First-principles data

[harmonic transition-state theory on r2SCAN+rVV10//rev-vdW-DF2] HI* dissociation into H* and I* on CO-covered Ir(111) (CO coverage 7.8 nm⁻²), periodic surface cell of 1.03 square nanometres (remark: the same calculation in rev-vdW-DF2 missed its lab check on clean surfaces' barriers; the layer rearranges into a higher form than its reference, and a lower one may exist; an adsorbed state may be short-lived; the saddle is mainly another motion than the bond's breaking): log10 of the forward rate constant in s⁻¹ (200 °C) = 12.4, log10 of the forward rate constant in s⁻¹ (300 °C) = 12.5, log10 of the forward rate constant in s⁻¹ (400 °C) = 12.5
[harmonic transition-state theory on rev-vdW-DF2] H2O* → OH* + H*, Ru(0001), 3.1 Me-amd nm⁻² precoverage, 1.59 nm² cell, Me-amd: N,N'-dimethylacetamidinate (remark: this method missed its lab check on clean surfaces' barriers): log10 of the forward rate constant in s⁻¹ (200 °C) = 10.0, log10 of the forward rate constant in s⁻¹ (300 °C) = 10.5, log10 of the forward rate constant in s⁻¹ (400 °C) = 10.9, log10 of the backward rate constant in s⁻¹ (300 °C, per site at unit coverages) = 4.9
[harmonic transition-state theory on optB88-vdW//rev-vdW-DF2] elementary step H2O* → OH* + H* on CH2CHCH2-covered Rh(211) with 2.8 preadsorbed CH2CHCH2 per nm², periodic surface cell of 1.07 square nanometres (remark: the same calculation in rev-vdW-DF2 missed its lab check on clean surfaces' barriers): log10 of the forward rate constant in s⁻¹ (200 °C) = 6.3, log10 of the forward rate constant in s⁻¹ (300 °C) = 7.4, log10 of the forward rate constant in s⁻¹ (400 °C) = 8.1, log10 of the backward rate constant in s⁻¹ (300 °C, per site at unit coverages) = 5.6